{"formula": "TiNiSi4", "sg": "R-3m", "xc": "PBEsol", "atomic volume [Å³ per atom]": 14}
{"formula": "indium monoselenide", "sg": "I4/mcm", "xc": "PBE", "atomic volume [Å³ per atom]": 29}